First-principles data

Calculations on a substitutional mercury impurity at the aluminum site in SrRhAl4Si2 in P4/mmm (1/16 substitution) with r2SCAN+SOC yield a density of states within about 0.4 eV of the Fermi energy of 0.220 states/eV per atom.

With rMS-RPBEl, we obtain for a ScFeSi(1 0 0) slab in P4/nmm (film thickness 9.7 Å) a work function φ of 3.86 eV.

With LDA, we obtain for Mg2VI6 in P-31m a largest local spin magnetic moment μ_spin of 2.476 μ_B.

Calculations on YMoW3Cu3O12 in R-3 with r2SCAN yield a ΔEf of -1.86 eV per atom.

Calculations on a TaMo10(1 0 0) slab in C2/m (film thickness 11.2 Å) with PBEsol yield a density of states within about 0.2 eV of the Fermi energy of 0.787 states/eV per atom.

Calculations on MgCdZnSe3 in P6_3mc with PBEsol yield an effective mass of electrons of 0.10 m_0.

Calculations on neutral oxygen at an interstitial site in HfZrSSe3 in P3m1 (48-site supercell) with HSE06+D3(BJ) yield a calculated largest gap near EF of 0.465 eV and a calculated energy of the lowest unoccupied state relative to the highest occupied state of 0.465 eV.

With r2SCAN, we obtain for Sc16Se15N in Im-3m a unit-cell edge length a of 10.85 Å.

Calculations on NaLiB12C2 in Pm with HSE06 yield a calculated energy gap of 2.35 eV.

With HSE06, we obtain for Fe2Si8As3P5 in P1 a lowest photon energy hν with α ≥ 10 μm⁻¹ of 2.651 eV, a R(589 nm) of 37.78 %, an index of refraction n for 589 nm light of 4.190, a 589 nm extinction coefficient of 0.006, an index of refraction n for 193 nm light of 2.206 and a 193 nm extinction coefficient of 3.403.

Calculations on TiMo2 in P-3m1 with LDA yield a calculated energy gap of 0.00 eV.

With PET-OMAD-S (machine-learned potential), we obtain for a Heusler ScPd2In(1 1 0) slab in Fm-3m (film thickness 9.2 Å) a surface energy of 1.19 J/m^2.